DFT results

As measured, Cd4GeS6 (Cc) has a band gap of 2.49 eV (single crystal, direct, photocurrent quantum yield spectra) and a density of 4.7 g/cm³ (monoclinic). According to HSEsol, Cd4GeS6 in Cc has a computed minimum direct band gap of 2.37 eV, a density of 4.68 g/cm^3 and an energy relative to the most stable decomposition products of 6 meV atom⁻¹.
According to r2SCAN+rVV10, Rb2SnOSe2 in #12 has a formation enthalpy of -1.30 eV/atom.
At the DFT (r2SCAN) level, PbTcO3 in R-3c shows a formation enthalpy of -1.50 eV/atom.
According to PBEsol+DMFT at 600 K, spinel zinc thiochromite in #227 (double counting: following, kelvin: 600) has a magnetic-ion contribution to the states at the poorer edge of that gap of 62 %.
According to the RPA on formation and cohesion (on PBEsol's orbitals), YB in Cmcm has a RPA formation energy of -0.44 eV/atom and a cohesive energy in the random-phase approximation of 5.20 eV/atom.
At the DFT (r2SCAN) level, SrMnBiF in #129 shows a formation enthalpy of -1.92 eV/atom.
According to hybrid DFT (HSE06), Zn2NBr in I-42d has a formation enthalpy of -0.44 eV/atom.
At the PBE force theorem, mean field level, Sr2CrOsO6 in #87 (transition: Curie) shows a mean-field TC from force-theorem exchange parameters of 896 K.
In experiments on BeSiN2 (wurtzite, P63mc), the density is 3.24 g/cm³ (calculated from lattice parameters, X-ray). According to hybrid DFT (HSE06), beryllium silicon nitride in #29 has a computed minimum direct band gap of 5.76 eV, a density of 3.27 g/cm^3 and an energy relative to the most stable decomposition products of -139 meV atom⁻¹.
According to r2SCAN+rVV10, KNbV2O8 in #62 has a shear modulus G of 27 GPa and a modulus of elasticity of 73 GPa.
At the DFT (r2SCAN) level, the (211) surface of B2 ScIr in Pm-3m shows a work function φ of 3.50 eV.
According to DFT (PBE), K2LiVO4 in #5 has a computed minimum direct band gap of 3.76 eV.